r2SCAN predicts that monoclinic In15PbS16Se8(100) (#6) has a surface energy of 0.42 J/m2. PBEsol gives monoclinic In4LaNaNi4 (#10) a shear modulus of 26 GPa and a Young's modulus of 69 GPa. r2SCAN predicts that tetragonal GeW7 (#123) has a formation energy of 0.16 eV/atom. r2SCAN+rVV10 predicts that tetragonal F6Li2V (#136) has a bulk modulus of 62 GPa. r2SCAN+rVV10 predicts that tetragonal Ba4Bi4Ti(210) (#137) has a surface energy of 0.50 J/m2. r2SCAN gives orthorhombic AgAsS (#62) a shear modulus of 13 GPa and a Young's modulus of 36 GPa. r2SCAN gives monoclinic strontium acetylide (#12) a net magnetic moment of 0.00 μB/atom. r2SCAN predicts that rhombohedral Cd16PdTe16(10-11) (#160) has a surface energy of 0.26 J/m2. r2SCAN gives tetragonal Si2VZr2(201) (#127) a work function of 4.12 eV. r2SCAN gives tetragonal Al2Ga2Pr (#139) a volume of 19.8 Å³/atom. r2SCAN predicts that orthorhombic Ga7Li2Nb3O2 (#51) has a shear modulus of 69 GPa and a Young's modulus of 174 GPa. r2SCAN predicts that orthorhombic BCoTa(012) (#62) has a surface energy of 3.39 J/m2. r2SCAN+D4 predicts that rhombohedral Bi3SbTe6 (#166) has a formation energy of -0.24 eV/atom. PET-MAD gives triclinic Au14In3LiZn10 (#1) (temperature: 600) a difference between the largest and the smallest expansion along the cell's axes, from 300 K to 600 K, in dynamics under a universal potential of 3.7 10⁻⁶/K. DD-r2SCANH with spin-orbit coupling gives tetragonal CuGaSiTe4 (#82) a computed band gap of 1.25 eV. r2SCAN gives H in an interstitial position in cubic IrNi3 (#221) a binding energy of one added H atom of -0.25 eV, a volume that one added H atom takes up of 2.7 Å³, a change of the cell's net moment with one H atom added of 0.01 μB and a net moment lost on adding one H atom of -0.01 μB. r2SCAN gives orthorhombic N3ScTi5 (#31) a density of 4.72 g/cm³, an energy above competing phases of 51 meV/atom, a cohesive energy of 6.06 eV/atom and a states at Fermi level of 0.44 per eV per atom. r2SCAN+U gives triclinic Cu2Ni4O12Te3 (#2) a net magnetic moment of 0.00 μB/atom. PBEsol predicts that PtCuAl2 (Fm-3m) has a shear modulus of 38 GPa and a Young's modulus of 106 GPa. r2SCAN+rVV10 gives a neutral vacant In site in monoclinic BiIn3Se (#11) a change of the net moment by a vacancy of 0.00 μB. a learned potential, on a structure that the potential relaxed and DFT didn't predicts that trigonal Ca4Ni23Rh11 (#164) has a volume by a learned potential, on a structure that it relaxed and DFT didn't of 13.64 Å³ per atom, a formation energy by a learned potential, on a structure that it relaxed and DFT didn't of 0.014 eV per atom and an energy above rivals by a learned potential, on a structure that it relaxed and DFT didn't of 126 meV per atom. r2SCAN predicts that tetragonal GePt5Ti (#123) has a net magnetic moment of 0.00 μB/atom. r2SCAN gives a neutral vacant N site in tetragonal B2Gd3N3Ni2 (#139) (in the nitrogen-rich limit) a formation energy of 3.51 eV. r2SCAN gives potarite (HgPd) (#123) a net magnetic moment of 0.00 μB/atom.